First-principles data

Q: What does DFT-PBEsol give for the point defect Sb_Se in zinc-blende ZnSe (in the q = -1 charge state)?
A: The on-site force constant of Sb (in any direction) is 11.7 eV/Å².